Computed values

[DD-PBE0 on HSE06 geometries] Hf1 O2 (Pca2₁), Zr on the Hf site next to Y on the Hf site, charge 0, spin 1/2, about C1 symmetry, nucleus: Hf with 7 O at 2.08 to 2.21 Å, 2.13 Å from the atom with the most spin (remark: the electron may be partly the host's own): net spin on the atom (in its Voronoi cell) = -0.008 electrons
[ωB97X-D3(BJ)] reactant complex of the gas-phase abstraction by NH₂ from Sc(N(CH₃)₂)3, giving Sc(CH₃NCH₂)(N(CH₃)₂)2 and NH₃, S = 1/2: C-H distance (bond that the reaction breaks) = 1.11 Å, C-H Mayer bond order (bond that the reaction breaks) = 0.94, N-H distance (bond that the reaction forms) = 2.92 Å, N-H Mayer bond order (bond that the reaction forms) = 0.00
[ωB97X-D3(BJ)] transition state of the gas-phase reaction MoH2Cp2 + SiF(OH)(OSiH3)2 → MoH(OSiF(OSiH3)2)Cp2 + H2, singlet path; second reactant: a molecular model of a silanol beside a fluoride; surface modeled: silica: Mo-H distance (breaking bond) = 2.34 Å, Mo-H Mayer bond order (breaking bond) = 0.23, H-O distance (breaking bond) = 1.78 Å, H-O Mayer bond order (breaking bond) = 0.02, Mo-O distance (forming bond) = 2.76 Å, Mo-O Mayer bond order (forming bond) = 0.17
[a mean-field microkinetic model on RPBE//rev-vdW-DF2 (worse than guessing on published processes)] thermal ALD of Ru on Ru(10-15) from Ru(dmpd)2, then NH3, doses: 10 Pa for 2 s then 100 Pa for 10 s, with 5 s purges, dmpd: 2,4-dimethylpentadienyl (remark: this model missed its lab check; every site acts as a step edge in the model; the precursor already loosens a ligand as it lands; the model has no sink for the precursor's carbon, so any that stays limits growth; no growth of Ru; that may be false, as this functional puts deposition too far uphill): net Ru growth per cycle (400 °C) = 0.052 atoms/nm²